Formula & Case & Theory & Remark & Result \\
\hline
(101) face of α-cristobalite (SiO$_2$) bearing 4.9 chlorine atoms per square nanometer & inhibitor layer of aniline (bound by aniline + Cl* → C6H6N* + HCl), 1.63 nm² cell & r²SCAN+rVV10 & this method missed its lab check on layers' densities and losses; this layer may not form & coverage at saturation, defined by site exhaustion or by further molecules gaining over 0.5 eV less than the first 4.9 molecules per nm² \\
organosilicate glass (SiCOH) with two methyl groups to three Si (modelled as Si27C18O45H54) & reaction Si-CH3 + HCl → Si-Cl + CH4 of one molecule with one Si-CH3 bond, at one 1.85 Å bond picked as typical, with the attacked Si bonded to 3 O and 1 C, and the leaving C to 3 H and 1 Si at angles of 108°, 112° and 113° to the bond & r²SCAN on r²SCAN+rVV10 geometries & not checked against measurements; the glass is a bond-switching model & energy of the pre-reaction complex relative to the gas-phase molecule and the bare glass -0.17 eV \\
t-HfO$_2$ (101) slab in vacuum (P42/nmc, 6 cation layers) & indexed on a 3.6 × 3.6 × 5.2 Å cell, bare, doped with 2 Sc for Hf and 1 O vacancy per 45 Å² cell, dopants in the second cation layer & one-shot HSE06 on r²SCAN+rVV10 orbitals and geometries & not checked against measurements; the doped film is only metastable; the k-mesh can miss a band edge & ionisation energy I for the face near the dopant sites 6.98 eV; E$_{vac}$ − E$_{VBM}$ at the far surface 7.90 eV; electron affinity (EA) at the face closest to the dopants 1.51 eV; electron affinity (EA) at the face farther from the dopants 2.43 eV; theoretical band gap (counting any surface states) 5.47 eV \\
B1 magnesium monoxide & Fe dopant on a Mg site & r2SCAN meta-GGA & - & local magnetic moment on the Fe atom in charge state 0, within its PAW sphere 3.60 μ_B; local magnetic moment on the Fe atom in charge state -1, within its PAW sphere 2.83 μ_B \\
an O vacancy near the interface of Al2O3 on GaN(0001) & 1.1 Å into the amorphous Al2O3 from interface 1, the Ga face, (0001), of GaN against Al2O3, at a site bonded to 2 Al + 1 Ga & HSE06 hybrid DFT & one site in one model; a metastable level; includes a wider rearrangement of the stack; not converged with the cell's size; this method missed its lab check & energy of the +1/0 transition level relative to the valence-band edge of GaN 2.35 eV; (+1/0) charge transition level below the CBM of GaN 0.86 eV; E$_t$ − E$_v$ (+1/0), a-Al$_2$O$_3$ 2.89 eV; energy from the +1/0 transition level up to the amorphous Al$_2$O$_3$ CBM 2.54 eV \\
BH$_3$ adsorbed on the hydroxylated (0001) surface of α-Al$_2$O$_3$, with 15.3 bridging OH groups per nm² & coverage 0.73 per nm², intact & HSE06-D3//r²SCAN+rVV10 & not checked against measurements; counts from the monomer, though the vapour can be largely dimers & electronic adsorption energy ΔE$_{ads}$, exothermic negative -1.74 eV \\
elemental silicon-I & substitutional Ge neighboring substitutional N, in its lowest form at each charge & HSE06 hybrid DFT & - & lowest of the three principal elastic dipole components, charge +1, Fermi level pinned to the VBM (positive = lattice dilation) -14.5 eV; intermediate principal value of the elastic dipole tensor (positive = expansive) for charge state +1, Fermi level at the VBM -14.5 eV; highest principal component of the elastic dipole tensor, P$_{max}$ (charge state +1, Fermi level at the valence band maximum, positive for expansion of the host) -12.1 eV \\
bare Co(0001) & reaction Hf(NMe2)4 → C8H23HfN4* + H* (by C-H scission; Hf(NMe2)4 = tetrakis(dimethylamido)hafnium) at a full inhibitor layer of acetic acid (bound by AcOH → C2H3O2* + ½ H2; 6.8 per nm²), 1.47 nm² cell, gas at 10 Pa & transition-state theory on rev-vdW-DF2//r²SCAN+rVV10 & not checked against measurements; the inhibitors move aside, over an unknown barrier; with estimated vibrations & Arrhenius activation energy of the surface reaction starting from the adsorbed state at 250 °C 1.95 eV; common logarithm of the forward reaction rate coefficient (per second, from the adsorbed state) at 250 °C -8.9; log10 γ (γ = reaction probability per collision) at 250 °C -23.7 \\
gaseous Fe(CO)3(N2)⁻ & doublet, anion of: tricarbonyl(dinitrogen)iron & ωB97X-D3(BJ) & - & highest spin population of a single coordinated CO from Hirshfeld analysis 0.02; Hirshfeld spin population on the dinitrogen ligand 0.04 \\
m-Hf$_{0.25}$Zr$_{0.75}$O$_2$ (space group P21/c) with uncompensated oxygen vacancies at 3.12% of oxygen sites & stress-free, one quasi-random Zr24Hf8O62 cell & HSE06 hybrid DFT & not checked against measurements & theoretical band gap (counting any defect levels) 1.64 eV \\
bare Si$_{0.5}$Ge$_{0.5}$(100) slab whose surface dimers are buckled with p(2×2) periodicity & reaction PH3 → PH2* + H*, 1.22 nm² cell & HSE06-D3(BJ)//r²SCAN+rVV10 & r2SCAN+rVV10 missed its lab check on barriers; a lower path may exist; one random arrangement of the alloy & activation energy E$_a$ referenced to the adsorbed state 0.62 eV; apparent activation energy relative to the separated reactants -0.75 eV \\
K + Pt system (two neutral atoms in free space) & lowest electronic state found, positive if the Pt end is positive & scalar-relativistic r²SCAN & - & dipole moment μ at an interatomic distance of 1.3 Å -2.87 D; dipole moment μ at an interatomic distance of 1.4 Å -3.53 D; dipole moment μ at an interatomic distance of 1.5 Å -4.11 D; dipole moment μ at an interatomic distance of 1.6 Å -4.61 D; dipole moment μ at an interatomic distance of 1.8 Å -5.40 D; dipole moment μ at an interatomic distance of 2 Å -6.07 D \\